Calculated properties

With PBEsol, we obtain for Al2AsGaSb2 [#44] (under an applied pressure of 1.5 GPa) a d_max from Sb to its first coordination shell of 2.650 Å and a volume strain εV of -2.428 %.
Calculations on Sb3ScSe3Te3 [#8] (under an applied pressure of 2 GPa) with PBE yield a d_max from Sb to its first coordination shell of 3.547 Å and a volume strain εV of -13.47 %.
Calculations on Bi2In3Sb [#25] (+2% equibiaxial strain in (001)) with PBEsol yield a d_max from Sb to its first coordination shell of 3.045 Å.
With PBEsol, we obtain for O5SbTa [#10] (+1.2% equibiaxial strain in (001)) a d_max from Sb to its first coordination shell of 2.073 Å and a strain perpendicular to the (001) plane of -0.608 %.
With PBEsol, we obtain for BAl3Sb4 [Pmm2] a d_max from Sb to its first coordination shell of 3.159 Å.
With PBEsol, we obtain for Ga5As4Sb [Cm] (+4.5% uniaxial strain along [010]) a d_max from Sb to its first coordination shell of 2.630 Å and an average transverse strain of -1.108 %.
With PBEsol, we obtain for InGa2AsSb2 [Cm] (+0.8% uniaxial strain along [100]) a d_max from Sb to its first coordination shell of 2.822 Å and an average transverse strain of -0.181 %.